Calculated properties

[HSE] rhombohedral KBe4P3 (R-3m): calculated smallest direct band-gap energy Eg,dir = 2.35 eV
[r²SCANh] monoclinic CaUZr22O24N16 (Pm): calculated smallest direct band-gap energy Eg,dir = 3.11 eV, calculated energy gap including spin-orbit interaction = 2.91 eV, mass per unit volume = 5.22 g cm⁻³, energy above the convex hull of competing phases = 17 meV/atom
[r²SCAN] double perovskite LiSr2ReO6 (I4/m): calculated smallest direct band-gap energy Eg,dir = 2.35 eV
[HSE] monoclinic Rb3W2O8 (C2/m): calculated smallest direct band-gap energy Eg,dir = 2.89 eV, mass per unit volume = 4.84 g cm⁻³, energy above the convex hull of competing phases = 107 meV/atom